DFT results

Formula  Symmetry  Case  Functional  Lattice parameter a [angstrom]  Unit-cell parameter b [angstrom]  Cell length c [angstrom]  ρ [g/cc]  Average distance from each atom to its closest neighbor [angstrom]  ⟨d_NN⟩ (Bi site, 6-fold coordination) [angstrom]
AgBiBr4  P2/m  at 1 GPa  LDA  6.269  4.052  6.749  6.172  2.747  2.845